DFT results

With GGA-PBE, we obtain for TlGaAs2 (P4/mmm) (remark: doubtful) a Fermi-surface average of v_F of 9.039 10⁵ m/s. Calculations on L12 AuCu3 (Pm-3m) (biaxially strained by +0.8% in the (001) plane) with BLYP (remark: doubtful) yield a Fermi-surface average of v_F of 8.925 10⁵ m/s. With revPBE, we obtain for Ni3Au (Pm-3m) (remark: doubtful) a Fermi-surface average of v_F of 1.861 10⁵ m/s. Calculations on Nb3Ge (Pm-3m) with DFT-LDA (remark: doubtful) yield a Fermi-surface average of v_F of 3.452 10⁵ m/s. Calculations on SnBi (Fm-3m) with GGA-PBEsol (remark: doubtful) yield a Fermi-surface average of v_F of 13.17 10⁵ m/s. With GGA-PBEsol, we obtain for L12 LaPb3 (Pm-3m) (biaxially strained by -1% in the (001) plane) (remark: doubtful) a Fermi-surface average of v_F of 5.270 10⁵ m/s. Calculations on Hg2AsCl (R3m) with revPBE (remark: doubtful) yield a Fermi-surface average of v_F of 3.263 10⁵ m/s. With GGA-PBEsol, we obtain for Nb2AsP (Imm2) (biaxially strained by +2% in the (100) plane) (remark: doubtful: the k-mesh, or the interpolation on it, may be too coarse) a Fermi-surface average of v_F of 3.493 10⁵ m/s. With r2SCAN meta-GGA, we obtain for TaC (P63/mmc) (remark: doubtful) a Fermi-surface average of v_F of 6.211 10⁵ m/s. Calculations on FeCoPdNi (Pmmm) (+1.5% biaxial strain in the (100) plane) with r2SCAN meta-GGA (remark: doubtful) yield a Fermi-surface average of v_F of 5.111 10⁵ m/s. Calculations on ZrTiSi2 (Pmm2) (at 10 GPa) with DFT-LDA (remark: doubtful) yield a Fermi-surface average of v_F of 5.200 10⁵ m/s. Calculations on MnRhCoSn (F-43m) (under 15 GPa pressure) with GGA-PBE yield a Fermi-surface average of v_F of 6.588 10⁵ m/s and a largest atomic spin magnetic moment of 3.284 Bohr magnetons.